First-principles data

| compound | case | method | remark | soft-mode frequency along a [cm-1] | soft-mode frequency along b [cm-1] | soft-mode frequency along c [cm-1] | soft-mode share of the ionic permittivity along a | soft-mode share of the ionic permittivity along b | soft-mode share of the ionic permittivity along c |
|---|---|---|---|---|---|---|---|---|---|
| Ruddlesden-Popper Ca4Zr3O10 | (001) film at +2% biaxial strain, space group Pc, the ideal Ruddlesden-Popper cell's axes a ≤ b | GGA-PBEsol | the same calculation in r2SCAN+rVV10 missed its lab check; the Ruddlesden-Popper cell can't hold tilts that may lower it; the cell is polar, so this may be a frozen ferroelectric's response; r2SCAN+rVV10 missed a lab check of how strain shifts anatase's soft mode | 197 | 197 | 76 | 0.08 | 0.08 | 0.11 |